- the reactant complex of the gas-phase ligand exchange Rh(CH2CHCH2)(CO)2 + Ga(CH3)3 → Rh(CH3)(CO)2 + Ga(CH2CHCH2)(CH3)2, singlet: ωB97X-D3(BJ) Ga-C distance (bond that the reaction forms) 3.43 Å, Ga-C Mayer bond order (bond that the reaction forms) 0.00
- gas-phase reaction Ga(C₂H₅)₂(NH₂) + NH₃ → Ga(C₂H₅)(NH₂)₂ + C₂H₆: ωB97X-D3(BJ) Ga-C distance (reacting bond in the first reactant) 1.97 Å, Ga-C Mayer bond order (reacting bond in the first reactant) 1.02, Hirshfeld charge on the Ga in the first reactant 0.50 e, H-N distance (reacting bond in the second reactant) 1.01 Å, H-N Mayer bond order (reacting bond in the second reactant) 1.00
- homogeneous gas reaction in which GaH₂(CH₃) and SiH₄ swap ligands to yield GaH₃ and SiH₃CH₃: ωB97X-D3(BJ) Ga-C distance (reacting bond in the first reactant) 1.96 Å, Ga-C Mayer bond order (reacting bond in the first reactant) 1.04, Hirshfeld charge on the Ga in the first reactant 0.43 e, Si-H distance (reacting bond in the second reactant) 1.48 Å, Si-H Mayer bond order (reacting bond in the second reactant) 0.96, Hirshfeld charge on the Si in the second reactant 0.29 e
- homogeneous gas reaction in which Ga(C₂H₅)(CH₃)₂ and Al(CH₃)₃ swap ligands to yield Ga(CH₃)₃ and Al(C₂H₅)(CH₃)₂: ωB97X-D3(BJ) Ga-C distance (new bond in the first product) 1.97 Å, Ga-C Mayer bond order (new bond in the first product) 1.03, Hirshfeld charge on the Ga in the first product 0.52 e, Al-C distance (new bond in the second product) 1.96 Å, Al-C Mayer bond order (new bond in the second product) 1.01, Hirshfeld charge on the Al in the second product 0.58 e
- transition state for conversion of Ga(CH₃)₃ and PH₃ into Ga(CH₃)₂(PH₂) and CH₄ by homogeneous vapor-phase protonolysis, along the singlet reaction coordinate: ωB97X-D3(BJ) Ga-C distance (breaking bond) 2.16 Å, Ga-C Mayer bond order (breaking bond) 0.61, H-P distance (breaking bond) 1.78 Å, H-P Mayer bond order (breaking bond) 0.45, Ga-P distance (forming bond) 2.53 Å, Ga-P Mayer bond order (forming bond) 0.48